Simulation summary

We ran HSE06 on a complex of La substituting for Hf and a H interstitial (La(Hf)–Hᵢ) in baddeleyite-type HfO₂ (charge -1, spin 1/2, about C1 symmetry, nucleus: H with 1 O at 0.98 Å, 1 Hf at 2.37 Å and 1 La at 2.83 Å, part of the defect, 2.37 Å from the atom with the most spin) (remark: this charge is never the stable one) and found that its isotropic component of the ¹H hyperfine tensor is 6.58 MHz, its T(¹H) (A∥ = A_iso + 2T) is 2.23 MHz, its Voronoi spin population of the atom is 0.012 electrons and its site-projected net spin of s character (PAW sphere) is 0.002 electrons. When a complex of Mg substituting for Si and a H interstitial (Mg(Si)–Hᵢ) in 4H-CSi (4H polytype, charge 0, spin 1/2, on the quasi-cubic site of Si, about C1 symmetry, nucleus: H with 1 C at 1.08 Å and 1 Mg at 1.75 Å, part of the defect, 3.04 Å from the atom with the most spin) is calculated with r2SCAN on HSE06 geometries, the isotropic component of the ¹H hyperfine tensor is -0.13 MHz, the T(¹H) (A∥ = A_iso + 2T) is 1.43 MHz and the Voronoi spin population of the atom is 0.004 electrons. We ran HSE06 on a complex of the O vacancy and a H interstitial (V(O)–Hᵢ) in alpha-Al₂O₃ in R3̄c (charge 0, spin 1/2, about C1 symmetry, nucleus: H with 2 Al at 1.65 to 1.81 Å, part of the defect, 2.26 Å from the atom with the most spin) (remark: this charge is never the stable one) and found that its isotropic component of the ¹H hyperfine tensor is 49.9 MHz, its T(¹H) (A∥ = A_iso + 2T) is 20.6 MHz, its Voronoi spin population of the atom is 0.228 electrons, its site-projected net spin of s character (PAW sphere) is 0.013 electrons and its p-projected spin magnetization within the atom's PAW sphere is 0.011 electrons.